We ran HISS on a regular Si-Si bond with added Cl near the interface of SiO2 on Si(001) (model 2) (1.9 Å into the Si from interface 1) (remark: one site in one model; a metastable level in HSE06; the passivant doesn't stay bonded at the defect; a lower state of another sort isn't counted; the same calculation in HSE06 missed its lab check) and found that its energy of the 0/-1 charge transition level above the valence-band maximum of silicon is 0.51 eV.